Calculated properties

gaseous CoCp(vtms), name: (cyclopentadienyl)(vinyltrimethylsilane)cobalt
functional: ωB97M-V//ωB97X-D3(BJ)
remark: not checked against measurements; spin-contaminated
vertical electron affinity: 0.37 eV

gaseous AuF3, name: gold trifluoride
functional: B2GP-PLYP-D3(BJ)//ωB97X-D3(BJ)
remark: not checked against measurements
vertical electron affinity: 4.01 eV
adiabatic electron affinity: 4.44 eV
anion vertical detachment energy: 4.96 eV